crystal; symmetry; case; theory; remark; result
monoclinic ZrO2; P21/c; vanadium (V, which isn't a vacancy) on Zr's site, net spin 1 μB at charge +2 and 0 μB at charge +1; HSE06 hybrid DFT; "the same atoms are lower as another defect; the host itself traps this carrier about as well"; "ε(+/2+) − E_v 0.43 eV; E_c − ε(+/2+) 4.86 eV"
zinc blende indium phosphide; F-43m, cubic; Bi_In, net magnetization 1 μB (q = +1), 0 μB (q = 0); HISS; such values missed their lab check; "vertical emission energy for radiative electron capture at charge state +1 0.61 eV; vertical photoionization energy for electron emission from charge state 0 0.94 eV; vertical photoluminescence energy for hole capture at charge 0 0.79 eV; optical ionization energy (vertical) for hole detrapping from charge +1 1.12 eV"
Mo (molybdenum); Im-3m, cubic; decohesion at a (100) layer of lead atoms substituting for molybdenum, Pb coverage 2.52 atoms nm⁻² or 1 per 4 primitive 1×1 cells, no net cell charge, cleavage through a 1.58 Å interlayer gap; r²SCAN+rVV10 on r²SCAN geometries; "not checked against measurements; r2SCAN probably overstates the clean faces' magnetism"; "W_sep(with Pb) − W_sep(pure) per Pb atom for rigid cleavage -3.69 eV; ideal cleavage strength (rigid separation, estimated at the opening where the r2SCAN stress peaks) 36.5 GPa; relative change in cohesive strength vs. the pure crystal (estimated at the r2SCAN peak-stress separation) -18.1 %"
wurtzite ZnO; P63mc; Co on Zn's site, neutral, 3 unpaired electrons, 1e20 defects/cm³, averaged over directions; HSE06 (partly with r²SCAN force constants) + T-matrix and Boltzmann transport; "the same calculation in r2SCAN missed its lab check; leaves out scattering by the defect's spin or reorientation; the change in the bonds probably reaches beyond the atoms calculated"; "lattice thermal conductivity κ_L at room temperature in the mass-only approximation for defect scattering 54.0 W/m·K; phonon thermal conductivity at room temperature with defect-induced force-constant changes but no mass difference 54.0 W/m·K"
OH-terminated SiO2(101) (α-cristobalite, single silanols, 4.9 OH nm⁻²); -; etch step (*NH)SiF3 + H2O(g) → *NH2 + SiF3(OH)(g) (H2O breaking the last Si-N back bond), 1.63 nm² slab model; HSE06-D3(BJ)//r²SCAN+rVV10; "r2SCAN+rVV10 missed its lab check on barriers; the reference surface relaxed to a lower form"; transition-state energy minus the sum of the isolated reactant energies 0.74 eV
wurtzite GaN; P63mc; Li on Ga's site next to interstitial Li, charge +1, spin 1, about Cs symmetry, nucleus: Li with 3 N at 1.96 to 2.04 Å, 1 Li at 2.09 Å and 4 Ga at 2.43 to 2.63 Å, part of the defect, 1.96 Å from the atom with the most spin; HSE06 hybrid DFT; -; "smallest-magnitude principal component of the ⁷Li HFC tensor 2.64 MHz; ⁷Li principal hyperfine coupling constant of intermediate magnitude 3.51 MHz; A(⁷Li) principal value (largest in magnitude) 9.18 MHz"
m-HfO2(010) with TiN(001) top and bottom electrodes and 3.7 additional O atoms per nm²; -; "N on O's site (2.1 Å into the monoclinic HfO2(010) from the electrode's outer plane; nearest its centre are N at 0.0 Å, Ti at 1.8 Å and Hf at 2.2 Å) in a stack"; PBEsol on r²SCAN geometries; "atoms' shifts narrowly missed their lab check; one small model of the interface"; "change in N 1s binding energy on introducing the defect (initial-state model, single atom, lower in value of 2 kinds of site 3.1 Å from the defect centre) -0.07 eV; change in N 1s binding energy on introducing the defect (initial-state model, single atom, higher in value of 2 kinds of site 3.1 Å from the defect centre) 0.02 eV; defect-induced O 1s BE shift in the initial-state approximation (one atom, 3.2 Å from the defect center) 0.00 eV; defect-induced Ti 2p BE shift in the initial-state approximation (one atom, 3.4 Å from the defect center) 0.04 eV"
amorphous Ga2O3; -; "O atom (neighbours Ga at 1.84 Å (which has 4 O), Ga at 1.91 Å (4 O), Ga at 2.01 Å (3 O); 2.95 Å from the defect) at an O vacancy (charge 0; the missing O was bonded to 3 Ga; nearest metals Ga at 1.4 Å, Ga at 1.5 Å, Ga at 2.3 Å, Ga at 3.3 Å and Ga at 3.3 Å)"; LAK on r²SCAN geometries; "such values missed their lab check; a learned potential made the glass"; "¹⁷O C_Q 5.70 MHz; η (EFG) 0.51"
amorphous In-Ga-Zn oxide (In:Ga:Zn = 1:4:1); -; "Ga atom (bonded to 5 O; to 4 O without the defect; 2.92 Å from the defect) at an O vacancy (charge +2; the missing O was bonded to 3 Ga; nearest metals Ga at 2.4 Å, Ga at 2.7 Å, Ga at 2.9 Å, Ga at 3.3 Å and Ga at 3.5 Å)"; LAK on r²SCAN geometries; "such values missed their lab check; a learned potential made the glass"; C_Q (e²qQ/h) of ⁷¹Ga -32.4 MHz
Si2N2O (disilicon dinitride oxide); Cmc21, orthorhombic; N_O–B_Si center, charge 0, spin 1, about C1 symmetry, nucleus: Si with 4 N at 1.70 to 1.80 Å, 1.8 Å from the atom with the most spin; r²SCAN on HSE06 geometries; -; integrated spin magnetization in the atom's Voronoi volume -0.002 electrons
monoclinic HfO2; P21/c; Nb on Hf's site next to Sr on Hf's site, charge -2, spin 1/2, about C1 symmetry, nucleus: Nb with 7 O at 1.93 to 2.32 Å, part of the defect and with the most spin; DD-PBE0 on HSE06 geometries; -; integrated spin magnetization in the atom's Voronoi volume 0.751 electrons
hydroxylated α-Al2O3(0001) surface with 15.3 nm⁻² of bridging OH; -; reaction O-H* + AlMeCl2 → O-AlCl2* + CH4 (first ligand exchange), lateral cell size 1.37 nm²; r²SCAN+rVV10; -; "position of the slab's highest filled level on the vacuum scale prior to the reaction step -5.57 eV; vacuum-aligned lowest empty level of the slab before the surface reaction -0.59 eV; surface-normal dipole of the simulation cell at the TS minus that of the surface before reaction (positive outwards) -1.19 e Å"
S substituting for Co at the coincidence interface of Si-terminated CoSi2(111) with bcc Ta(110); -; one solute atom per 1.22 nm², matched at 5:8 surface cells, rotated by 24.7°, Ta strained by 0.5% and -1.5%; DFT (PBEsol); "not checked against measurements; an idealized interface, with no sites tried inside the Ta; the solute relaxes over 1 Å off that site"; E_seg at the most stable segregation site, relative to a substitutional site in bulk CoSi2 (negative if bound) -0.35 eV
AlH3(N(CH3)3) adsorbed on Al-terminated RuAl(100) precovered with 13.0 F per nm²; -; lateral cell area: 1.07 nm²; rev-vdW-DF2; "the layer rearranges into a higher form than its reference, and a lower one may exist; an adsorbed state may be short-lived"; "shortest adsorbate-surface Al-Al bond length 2.83 Å; minimum bond length from adsorbed-species hydrogen to surface aluminum 1.73 Å; minimum bond length from adsorbed-species hydrogen to surface ruthenium 1.60 Å; Al-N bond length of the adsorbed species 1.99 Å; d_max(C-N) within the adsorbate 1.50 Å; d_max(Al-H) within the adsorbate 1.83 Å"
one additional H atom incorporated in an amorphous Ru70Ta30 matrix; -; averaged over supercells, most stable site in each; r2SCAN meta-GGA; a learned potential made the glass; "distance from H to the nearest host atom 1.83 Å; coordination of H 5"
Zn_5 on Ru(0001) with every fcc hollow filled by H; -; -; r²SCAN+rVV10; "this method missed its lab check; reactions weren't searched for, so a lower one may exist"; energy of the surface-bond-breaking configuration relative to the lowest-energy intact configuration -0.03 eV
gas-phase ligand exchange between TiF4 and Ga(CH3)3 to form Ti(CH3)F3 and Ga(CH3)2F; -; -; ωB97X-D3(BJ); -; "bond length r(Ti–F) (reactant 1, reacting bond) 1.74 Å; Mayer bond order of the first reactant's reacting titanium–fluorine bond 0.98; Ti partial charge in the first reactant (Hirshfeld scheme) 0.84 e; second reactant's reacting Ga–C bond length 1.97 Å; Mayer bond order in reactant 2 of the Ga–C bond involved in the reaction 1.03; gallium partial charge in reactant 2 (Hirshfeld scheme) 0.52 e"
splitting in aqueous solution, by the F⁻ anion with the NH4⁺ cation, of the Si–N bond in the Si(NHSiH3)(NH2)2-NH2 cluster used to model silicon nitride; -; 1 M pre-complexed etchant, +3 explicit H2O, associative route; r²SCAN-D4/SMD//B3LYP-D4; "this method missed its lab check; the change with temperature is unreliable; ωB97M-V's Si-N barriers are far below those from measured etch rates"; log₁₀(k_TST/s⁻¹) per bond (80 °C, [preassociated etchant] = 1 M) 6.1
amorphous indium gallium zinc oxide with an atomic ratio of In:Ga:Zn = 1:3:2; -; "Ga atom (bonded to 5 O; to 4 O without the defect; 3.24 Å from the defect) at an O vacancy (charge 0; the missing O was bonded to 2 In, 1 Ga and 1 Zn; nearest metals In at 1.8 Å, Zn at 1.9 Å, In at 2.3 Å, Zn at 3.2 Å and Ga at 3.2 Å)"; r2SCAN meta-GGA; "such values missed their lab check; a learned potential made the glass; includes a lasting rearrangement of the glass"; "C_Q (e²qQ/h) of ⁷¹Ga 36.8 MHz; η (EFG) 0.22"
bare Ni(111) surface; -; "Cl atom (in Cl4Mo; bonded to Mo, and to Ni of the surface; one of 2 alike) of the adsorbed product of the step MoCl5 → MoCl4* + Cl*, surface coverage 1.20 nm⁻²"; PBEsol ΔSCF on r²SCAN+rVV10 geometries; "its lab check passed, but had no case like this; the product may have lower forms"; BE(Cl 2p3/2) relative to the Fermi edge with single-line experimental calibration 198.42 eV
C_Si at the coincidence-site interface between C54 TiSi2(001) and wz-AlN(000-1) terminated by N; -; replacing Si at a distance of 3.0 Å from the interface plane, one solute per 0.79 nm², 4:9 surface-cell ratio, relative rotation 0.1°, AlN under 2.5% and 1.9% strain, lattice constants a < b < c; r2SCAN meta-GGA; "not checked against measurements; an idealized interface, with no sites tried inside the AlN; a lower, rearranged form isn't counted; the solute relaxes over 1 Å off that site"; segregation energy from its most stable form, off the lattice sites beside an empty Si site, in bulk TiSi2 (negative if bound) -2.05 eV
monolayer MoS2 on a polar monolayer of α-In2Se3; -; √7×√7 on 2×2 cells, rotated by 19°, the polar layer strained to fit, as the polar layer's dipole switches from away from MoS2 to toward it; optB86b-vdW; "not checked against measurements; sensitive to the choice of valence shells"; (E_final − E_initial)/A 1.15 meV/Å^2
Sb/Ti(0001) (single adatom, B step, triangular microfacet); -; -; transition-state theory on RPBE with PBEsol's prefactor; "the same calculation in r2SCAN+rVV10 missed its lab check on barriers; the prefactor is assumed, and may be tenfold off; only a scale, as the barrier is under 3 kT"; "step-edge exchange rate per path for adatom descent at 25 °C 1.9e+11 s⁻¹; step-edge exchange rate per path for adatom descent at 100 °C 3e+11 s⁻¹; step-edge exchange rate per path for adatom descent at 250 °C 5.1e+11 s⁻¹; step-edge exchange rate per path for adatom descent at 400 °C 6.8e+11 s⁻¹"
Si(100)-(2×1) surface with all dimers doubly occupied by F (one per dimer atom); -; one impact of a neutral 50 eV Ar atom, incident at 55° from the normal, on a line that passes 1.84 Å from F 1.5 Å above the top and 1.23 Å from F 1.5 Å above the top, slab at 0 K; r2SCAN meta-GGA; "not checked against measurements; one trajectory, not a mean"; energy of the relaxed post-impact slab and all outgoing species at rest, relative to the initial slab plus the isolated projectile 9.38 eV